Formula & Space group & System & Theory & Q$_{Bader}$(Ce), q = 0 [e] & Q$_{Bader}$(Ce), q = -1 [e] \\
\hline
HfZrO$_4$ & Cmmm & Ce-on-Hf substitution (Ce$_\text{Hf}$) & r2SCAN meta-GGA & 2.43 & 2.14 \\